First-principles data

Within DFT-LDA, InGa3AlP2As3 (Cm) (remark: doubtful: it includes the strain energy of another functional's geometry) is found to have a mixing energy relative to In4AlP2As3 and Ga4AlP2As3 in the Cm structure of 4.360 meV/atom.